Calculated properties

In₃As₂Sb (P-3m1) / HSE12s / density of states within about 0.4 eV of the Fermi energy 0.414 states/eV per atom